Computed values

Within GGA-PBEsol, CaCsI6La [P312] is found to have a bulk modulus of 6 GPa.
Within r²SCAN, IrMgNbRu [F-43m] is found to have a bulk modulus of 222 GPa.
O4Sn2Ti [P-3m1] was studied in CAM-B3LYP, where its bulk modulus equals 77 GPa.
InLa2Si [Amm2] was studied in PET-OMAD-S (machine-learned potential), where its bulk modulus equals 61 GPa.
Within PET-OMAD-S (machine-learned potential), CuNTi2Zr [P4/mmm] is found to have a bulk modulus of 158 GPa.
Within r²SCAN, Sc2Sn [I4/mmm] is found to have a bulk modulus of 67 GPa.
Within PET-MAD-S 1.6 (machine-learned potential), MgGaTlSe2Te2 [C2] is found to have a bulk modulus of 30 GPa.
Within HSE, lithium indium telluride (LiInTe2) [P-3m1] is found to have a bulk modulus of 35 GPa.
Within GGA-PBEsol, Cl6CsGaPb [P312] is found to have a bulk modulus of 14 GPa.
Within GGA-PBEsol, AlAuHf [F-43m] is found to have a bulk modulus of 135 GPa.
Within r²SCAN, Ca3InPd4 [Im-3m] is found to have a bulk modulus of 76 GPa.
Ag3In2GaO6 [C2/m] was studied in MACE-MPA-0 (machine-learned potential), where its bulk modulus equals 109 GPa.